{"formula": "I-42d CuAlSe2(110) on F-43m AlP(110)", "xc": "r2SCAN+rVV10 with dielectric-dependent hybrid r2SCAN band edges", "remark": "this method missed its lab check", "conduction band step from AlP to CuAlSe2 [eV]": 0.41}
{"formula": "cubic GaP(110)/tetragonal CuGaSe2(110) heterointerface", "xc": "r2SCAN+rVV10 with HSE06 band edges", "remark": "this method missed its lab check", "conduction band step from CuGaSe2 to GaP [eV]": 0.65}
{"formula": "cubic KCl(100)/cubic Si(100) heterointerface", "xc": "r2SCAN+rVV10 with HSE06 band edges", "remark": "this method missed its lab check", "conduction band step from Si to KCl [eV]": 1.93}
{"formula": "cubic InP(100)/cubic GaAs(100) heterointerface, fit 2", "xc": "HSE06", "remark": "this method missed its lab check", "conduction band step from GaAs to InP [eV]": -0.35, "lab value": "the interface of InP with GaAs: conduction band offset = 0.43 eV (in size)"}
{"formula": "zinc-blende ZnTe(100)/zinc-blende AlSb(100) heterointerface, fit 2", "xc": "r2SCAN+rVV10", "remark": "this method missed its lab check", "conduction band step from AlSb to ZnTe [eV]": 0.37}
{"formula": "cubic InAs(110)/chalcopyrite CuInTe2(110) heterointerface", "xc": "r2SCAN+rVV10 with dielectric-dependent hybrid r2SCAN band edges", "remark": "this method missed its lab check", "conduction band step from CuInTe2 to InAs [eV]": -0.81}
{"formula": "zinc-blende AlSb(110)/cubic GaSb(110) heterointerface", "xc": "r2SCAN+rVV10 with HSE06 band edges", "remark": "this method missed its lab check", "conduction band step from GaSb to AlSb [eV]": 0.45, "lab value": "the interface of GaSb with AlSb: conduction band offset = 0.5 eV (AlSb's edge is the higher, superlattice)"}
{"formula": "cubic BeS(110)/cubic BAs(110) heterointerface", "xc": "r2SCAN+rVV10 with HSE06 band edges", "remark": "this method missed its lab check", "conduction band step from BAs to BeS [eV]": -0.26}